First-principles data

A Br atom (bonded to Br) of intact adsorbed Br2 on pristine (0001) facet of α-phase Al₂O₃ (areal coverage of 0.73 per square nanometer) was studied in PBEsol ΔSCF on r2SCAN+rVV10 geometries (remark: its lab check passed, but had no case like this; less sure, as electrons probably drifted into a level that the hole pulls down; a charge-transfer final state, so the main line may lie higher), where its BE(Br 3d5/2) relative to E_vac of the surface prior to adsorption (single-line experimental calibration) equals 74.60 eV.

A Br atom (bonded to Hf of the surface; accepting an H bond from O) of reacted SiBr4 (split into Br3Si (on O) and Br (on Hf)) on amorphous HfO₂ surface at a coverage of 6.7 OH per nm² (areal coverage of 0.84 per square nanometer) was studied in HSE06 ΔSCF on r2SCAN+rVV10 geometries (remark: its lab check passed, but had no case like this; one small patch, and a learned potential made the glass; other products may be lower), where its BE(Br 3d5/2) relative to E_vac of the surface prior to adsorption (single-line experimental calibration) equals 72.79 eV.

Within RPBE ΔSCF on r2SCAN+rVV10 geometries, a Br atom (bonded to Si, and to Ti of the surface; one of 4 alike) of intact adsorbed SiBr4 on bare TiN(100) (coverage 0.86 per nm²) (remark: its lab check passed, but had no case like this; partly dissociated, with a bond stretched by over 18%; at best metastable, as a reacted form is lower) is found to have a Br 3d5/2 binding energy (referenced to the Fermi level, calibrated to one measured line) of 68.73 eV.

Within RPBE ΔSCF on r2SCAN+rVV10 geometries, a Br atom (bonded to 3 Mo of the surface; one of 3 alike) of reacted SiBr4 (split into BrSi (on Mo) and 3 × Br (on Mo)) on clean (110) surface of molybdenum (areal coverage of 0.89 per square nanometer) (remark: its lab check passed, but had no case like this; other products may be lower) is found to have a Br 3d5/2 binding energy (referenced to the Fermi level, calibrated to one measured line) of 69.72 eV.

A Br atom (in Br2HOTi; bonded to Ti; one of 2 alike) of the adsorbed product of the step O-TiBr3* + H2O → O-TiBr2(OH)* + HBr (earlier: TiBr4 binds at O-H and loses Br as HBr) on hydroxylated anatase TiO2(001), with 4.7 terminal OH per nm² (coverage 0.78 per nm²) was studied in HSE06 ΔSCF on r2SCAN+rVV10 geometries (remark: its lab check passed, but had no case like this; the real surface's full reconstruction is left out; the product may have lower forms), where its BE(Br 3d5/2) relative to E_vac of the surface prior to adsorption (single-line experimental calibration) equals 74.35 eV.

Within r2SCAN ΔSCF on r2SCAN+rVV10 geometries, a Br atom (in a molecule with no bond to the surface; bonded to Ti; one of 4 alike) of intact adsorbed TiBr4 on amorphous SiO₂ surface at a coverage of 4.1 OH per nm² (areal coverage of 0.69 per square nanometer) (remark: its lab check passed, but had no case like this; one small patch, and a learned potential made the glass; the surface is metastable, as it has a lower form) is found to have a BE(Br 3d5/2) relative to E_vac of the surface prior to adsorption (single-line experimental calibration) of 75.31 eV.